First-principles data

r2SCAN run on hexagonal YInO₃ (yttrium indium oxide) (space group P6₃cm), Bi atom occupying an In lattice site, 1 in every 6 substituted finished: energy of substitution = 2.2 eV
WC run on orthorhombic BaLa₃In₂ (space group Pmc2₁), Sn atom occupying an In lattice site (10-fold site), 1 in every 8 substituted (remark: doubtful: it includes the strain energy of another functional's geometry) finished: energy of substitution = -0.8 eV
LAK run on rhombohedral InSbTe₂ (space group R3m), Se atom occupying a Te lattice site (site 1 of 2), 1 in every 14 substituted (remark: doubtful: it includes the strain energy of another functional's geometry) finished: energy of substitution = -0.4 eV
r2SCAN run on Cd5Zn5S8Te2 (space group P1), Sb substituting for Cd (site 5 of 5), 1 in 10 finished: energy of substitution = 2.8 eV
BEEF-vdW run on monoclinic SrAl₄O₇ (strontium dialuminate) (space group C2/c), Sb atom occupying an Al lattice site (site 2 of 2), 1 in every 16 substituted (remark: doubtful: it includes the strain energy of another functional's geometry) finished: energy of substitution = 5.6 eV
HSE06 run on rhombohedral NiCu₂Al₂ (space group R3m), Sn atom occupying an Al lattice site (next to 6 Al and 6 Cu), 1 in every 14 substituted (remark: doubtful) finished: energy of substitution = 1.1 eV
HSE06 run on beta-niobium subcarbide (space group P3̄1m), In atom occupying a Nb lattice site, 1 in every 18 substituted (remark: doubtful: it includes the strain energy of another functional's geometry) finished: energy of substitution = 3.5 eV
HSE06 run on K2NiF4-type distrontium ruthenate, Na atom occupying a Sr lattice site, 1 in every 10 substituted finished: energy of substitution = 3.3 eV
PET-OMAD-S (machine-learned potential) run on trigonal Hf₂Pd₃In (space group P3̄m1), Al atom occupying an In lattice site, 1 in every 6 substituted finished: energy of substitution = -0.5 eV
PBEsol run on triclinic Ir₃Zn₇ (space group P1̄), Hg atom occupying a Zn lattice site (site 4 of 4), 1 in every 21 substituted finished: energy of substitution = 0.9 eV
PBEsol run on monoclinic La₆AgGa (space group C2/m), Pt atom occupying an Ag lattice site, 1 in every 4 substituted finished: energy of substitution = -1.5 eV
HSE06 run on La2BiO2 (space group I4/mmm), S substituting for O, 1 in 10 finished: energy of substitution = 4.0 eV
r2SCAN+D3(BJ)+SOC run on In3Al2P3Sb2 (space group Cm), N substituting for P (site 3 of 3), 1 in 9 (remark: doubtful: it includes the strain energy of another functional's geometry) finished: energy of substitution = 0.6 eV
HSE06 run on trigonal Ru₂Co (space group P3̄m1), Fe atom occupying a Ru lattice site, 1 in every 18 substituted (remark: doubtful) finished: energy of substitution = -0.2 eV
r2SCAN+SOC run on rhombohedral Zr₃Ru₄Ga (space group R3̄m), Si atom occupying a Ga lattice site, 1 in every 4 substituted finished: energy of substitution = -0.3 eV
HSE06 run on monoclinic Ru₅Rh₂Al₇ (space group P2/m), Ag atom occupying a Ru lattice site (site 2 of 3), 1 in every 10 substituted finished: energy of substitution = 0.6 eV
BLYP run on cubic CaLaPdCu (space group F4̄3m), Lu atom occupying a La lattice site, 1 in every 8 substituted (remark: doubtful: it includes the strain energy of another functional's geometry) finished: energy of substitution = 0.1 eV
SevenNet-l3i5 (machine-learned potential) run on LaCo (space group R-3m), Au substituting for Co, 1 in 14 finished: energy of substitution = -0.3 eV
HSE06 run on cubic Ba₂NiOsO₆ (space group Fm3̄m), Y atom occupying a Ba lattice site, 1 in every 8 substituted (remark: doubtful: it includes the strain energy of another functional's geometry) finished: energy of substitution = -2.8 eV
PBEsol run on triclinic Cs₂MnSnTe₄ (space group P1̄), Cu atom occupying a Mn lattice site, 1 in every 4 substituted finished: energy of substitution = 0.5 eV
PBEsol run on rhombohedral Cs₃MoO₃F₃ (space group R3), Ta atom occupying a Mo lattice site, 1 in every 4 substituted finished: energy of substitution = -0.3 eV
r2SCAN run on ZrW2O8 (space group Pmn21), Ta substituting for Zr, 1 in 4 finished: energy of substitution = 2.8 eV
PBEsol run on tetragonal barium molybdate, Co atom occupying a Mo lattice site, 1 in every 4 substituted (remark: doubtful) finished: energy of substitution = 7.5 eV
r2SCAN run on orthorhombic Ca₂IrNi₄Sb₃ (space group C222), As atom occupying a Sb lattice site (4-fold site), 1 in every 9 substituted finished: energy of substitution = -0.2 eV
PBEsol run on orthorhombic In₂Al₂NP₃ (space group Pmm2), C atom occupying a P lattice site (site 1 of 2), 1 in every 12 substituted finished: energy of substitution = 2.4 eV
LDA run on orthorhombic RuAl₆ (space group Cmcm), Co atom occupying a Ru lattice site, 1 in every 4 substituted (remark: doubtful: it includes the strain energy of another functional's geometry) finished: energy of substitution = 0.8 eV
HSE06 run on zinc-blende indium(III) phosphide (space group F4̄3m), Ta atom occupying an In lattice site, 1 in every 16 substituted (remark: doubtful: it includes the strain energy of another functional's geometry) finished: energy of substitution = 1.5 eV
r2SCAN run on orthorhombic YSc₂O₄ (space group Cmcm), P atom occupying an O lattice site (next to 2 Sc and 2 Y), 1 in every 24 substituted finished: energy of substitution = 5.5 eV
BEEF-vdW run on orthorhombic YPt₂Ge₂ (space group Cmme), Pb atom occupying a Ge lattice site (4-fold site), 1 in every 12 substituted (remark: doubtful: it includes the strain energy of another functional's geometry) finished: energy of substitution = 1.2 eV
PET-OMat-S (machine-learned potential) run on Co3Pd (space group P4/mmm), Au substituting for Pd, 1 in 8 finished: energy of substitution = 0.3 eV
PBEsol run on orthorhombic zinc silicon nitride (space group Pna2₁), Ta atom occupying a Zn lattice site, 1 in every 8 substituted (remark: doubtful) finished: energy of substitution = 3.8 eV
PBEsol run on beta-MoGe2 (space group I4/mmm), V substituting for Mo, 1 in 9 finished: energy of substitution = 0.0 eV